At the r2SCAN+rVV10 level, rhombohedral Sr2CuAl in R3m shows a net magnetic moment μ of 0.07 μ_B/atom.

According to r²SCAN, orthorhombic FeCo6Al5 in Cmmm has a net magnetic moment μ of 0.00 μ_B/atom.

According to r²SCAN, trigonal NiCoAsO6 in P-31c has a net magnetic moment μ of 0.44 μ_B/atom.

According to r²SCAN, NbMnP in Pnma has a net magnetic moment μ of 0.00 μ_B/atom.

At the r2SCAN+U+rVV10 level, CoSnBr6 in C2/c shows a net magnetic moment μ of 0.00 μ_B/atom.

According to r2SCAN+rVV10, orthorhombic VOTe in Pmmn has a net magnetic moment μ of 0.50 μ_B/atom.

At the r2SCAN+rVV10 level, NiCoMnSe3 in P21/m shows a net magnetic moment μ of 0.00 μ_B/atom.

According to r2SCAN+U, monoclinic Ba2CoSi2O7 has a net magnetic moment μ of 0.00 μ_B/atom.